Mn3Ir (P63/mmc), (10-10) surface, 13.3 Å film by PBEsol (remark: doubtful) → density of states within about 0.2 eV of the Fermi level 0.984 states/eV per atom
TaNb₂P₃(112̄0) slab (P6̄m2, no. 187), 10.0 Å thin film by r2SCAN → density of states within about 0.2 eV of the Fermi level 0.443 states/eV per atom
niobium-tin (Nb₃Sn), (111) surface slab, ~7 Å thick by PBE → density of states within about 0.2 eV of the Fermi level 1.296 states/eV per atom
Tl₂PbSnTe₄, (100) surface slab, t_film ≈ 7 Å, surface ∥ parent {0001}_hex, Rb replacing the outermost Tl by PBEsol → density of states within about 0.2 eV of the Fermi level 0.689 states/eV per atom
RuNi₃(001) slab (Pmmn, no. 59), 8.6 Å thin film by PBE → density of states within about 0.2 eV of the Fermi level 2.054 states/eV per atom
Cu₂Zn(100) slab (I4/mmm, no. 139), 6.6 Å thin film by PBEsol → density of states within about 0.2 eV of the Fermi level 0.354 states/eV per atom
Ti2SiGe, (100) film, about 7 Å thick (on the ordered crystal's own axes), with Pt for the outermost Ti by PBEsol → density of states within about 0.2 eV of the Fermi level 0.709 states/eV per atom
Pb₃C₂Ge (P3m1, no. 156) by r2SCAN → density of states within about 0.2 eV of the Fermi level 0.245 states/eV per atom
PdCo₂ (P3̄m1, no. 164) by PBE → density of states within about 0.2 eV of the Fermi level 0.900 states/eV per atom, mean Fermi velocity 3.633 10⁵ m/s, spin polarisation near the Fermi level -62.63 %, largest spin moment on one atom 1.803 μB
Mg₅Cd(010) slab (C2/m, no. 12), 4.8 Å thin film by PBE → density of states within about 0.2 eV of the Fermi level 0.586 states/eV per atom
Fe₅CoNi₂(010) slab (Cmm2, no. 35), 3.8 Å thin film by vdW-DF-cx → density of states within about 0.2 eV of the Fermi level 1.169 states/eV per atom, largest spin moment on one atom 2.891 μB
aluminum (Al) (Fm3̄m, no. 225), (111) surface plane, 14.0 Å thin film by PBEsol → density of states within about 0.2 eV of the Fermi level 0.467 states/eV per atom
Ni₂AsBi (P6̄m2, no. 187) by r2SCAN → density of states within about 0.2 eV of the Fermi level 0.564 states/eV per atom, mean Fermi velocity 5.954 10⁵ m/s
Hf₂VCN₂(010) slab (Imm2, no. 44), 6.6 Å thin film by r²SCAN+rVV10 → density of states within about 0.2 eV of the Fermi level 0.206 states/eV per atom, spin polarisation near the Fermi level -14.72 %, largest spin moment on one atom 1.591 μB
Fe3Si (Pm-3m), (111) surface, 6.2 Å film by PBE (remark: doubtful) → density of states within about 0.2 eV of the Fermi level 0.665 states/eV per atom, spin polarisation near the Fermi level -14.54 %
LaIn3 (Pm-3m), (111) surface, 8.1 Å film by PBE → density of states within about 0.2 eV of the Fermi level 0.905 states/eV per atom